DFT results

Task: estimate the scalar-relativistic MP2 result for a pair of neutral O and Ga atoms in vacuum (b = 0 trajectory on the lowest electronic state found, as a function of relative translational energy) (remark: not checked against measurements; less sure, as one determinant describes the pair poorly).
Answer: distance of closest approach (at 3000 eV) 0.2505 Å